DFT results

LuCoBN (P4/nmm, no. 129) / PBEsol / lowest q = 0 optical phonon frequency ν_opt (minus sign if imaginary): 112.5 cm-1 / phonon-limited basal-plane resistivity at 300 K: 11.87 μΩ-cm / phonon contribution to the c-axis resistivity at 300 K: 13.22 μΩ-cm / λ_ep: 0.116 / electronic mean free path at T = 300 K: 22.08 nm